When Ba3Sc2O5F2 (I4/mmm) (at 300 K) is calculated with r2SCAN, the v_median of heat carriers along the axis of largest κ is 2.1 km/s and the median τ of heat-carrying phonons along the κ_max direction is 4.6 ps.

We ran r2SCAN+rVV10 on PtSeS (P21/m) (at 300 K) and found that its median vg (heat carriers, lowest-κ direction) is 0.64 km/s and its median phonon lifetime (heat-carrying modes, minimum-κ direction) is 48 ps.

When MgCuO2 (I4_1/amd) (at 300 K) is calculated with r2SCAN, the median vg (heat carriers, lowest-κ direction) is 2.4 km/s and the median phonon lifetime (heat-carrying modes, minimum-κ direction) is 17 ps.

We ran r2SCAN+rVV10 on BiSeI (bismuth selenoiodide) (Pnma) (at 300 K) and found that its median vg (heat carriers, lowest-κ direction) is 0.69 km/s and its median phonon lifetime (heat-carrying modes, minimum-κ direction) is 15 ps.

When Ru6BaO12 (P4/n) (at 600 K) is calculated with r2SCAN, the median vg (heat carriers, lowest-κ direction) is 2.0 km/s and the median phonon lifetime (heat-carrying modes, minimum-κ direction) is 12 ps.

When ZrSi2-type hafnium digermanide (at 600 K) is calculated with r2SCAN, the v_median of heat carriers along the axis of largest κ is 1.8 km/s and the median τ of heat-carrying phonons along the κ_max direction is 4.7 ps.

When MnO2 (P42/m) (at 600 K) is calculated with r2SCAN+U, the v_median of heat carriers along the axis of largest κ is 3.8 km/s and the median τ of heat-carrying phonons along the κ_max direction is 6.3 ps.

When AlCu2YSr2O7 (Ima2) (at 300 K) is calculated with r2SCAN, the median vg (heat carriers, lowest-κ direction) is 2.7 km/s and the median phonon lifetime (heat-carrying modes, minimum-κ direction) is 13 ps.

When PbB2O3F2 (P31m) (at 600 K) is calculated with r2SCAN, the v_median of heat carriers along the axis of largest κ is 2.2 km/s and the median τ of heat-carrying phonons along the κ_max direction is 1.4 ps.

We ran r2SCAN+rVV10 on BaAl2Se2S2 (Cccm) (at 300 K) and found that its v_median of heat carriers along the axis of largest κ is 1.6 km/s and its median τ of heat-carrying phonons along the κ_max direction is 8.5 ps.

We ran r2SCAN+rVV10 on In2Te3 (indium(III) telluride) (Imm2) (at 300 K) and found that its v_median of heat carriers along the axis of largest κ is 1.1 km/s and its median τ of heat-carrying phonons along the κ_max direction is 13 ps.

We ran r2SCAN on SmBi2O4Br (P4/mmm) (at 600 K) and found that its median vg (heat carriers, lowest-κ direction) is 1.6 km/s and its median phonon lifetime (heat-carrying modes, minimum-κ direction) is 26 ps.

We ran r2SCAN+rVV10 on YPSe2S2 (P-1) (at 300 K) and found that its median vg (heat carriers, lowest-κ direction) is 1.1 km/s and its median phonon lifetime (heat-carrying modes, minimum-κ direction) is 26 ps.

We ran r2SCAN+rVV10 on PtNi2S6 (C2/m) (at 600 K) and found that its v_median of heat carriers along the axis of largest κ is 2.7 km/s and its median τ of heat-carrying phonons along the κ_max direction is 17 ps.

When γ-copper molybdate (at 300 K) is calculated with r2SCAN, the v_median of heat carriers along the axis of largest κ is 2.2 km/s and the median τ of heat-carrying phonons along the κ_max direction is 9.9 ps.

When CuWO4 (copper tungstate) (P-1) (at 600 K) is calculated with r2SCAN, the median vg (heat carriers, lowest-κ direction) is 1.6 km/s and the median phonon lifetime (heat-carrying modes, minimum-κ direction) is 4.1 ps.

We ran r2SCAN+U+rVV10 on NiCo3O8 (R-3m) (at 300 K) and found that its median vg (heat carriers, lowest-κ direction) is 1.5 km/s and its median phonon lifetime (heat-carrying modes, minimum-κ direction) is 37 ps.

We ran r2SCAN+rVV10 on 3R-molybdenum diselenide (R3m) (at 600 K) and found that its v_median of heat carriers along the axis of largest κ is 2.6 km/s and its median τ of heat-carrying phonons along the κ_max direction is 14 ps.

We ran r2SCAN on MgAs2O6 (P6_3/mcm) (at 300 K) and found that its v_median of heat carriers along the axis of largest κ is 4.1 km/s and its median τ of heat-carrying phonons along the κ_max direction is 6.8 ps.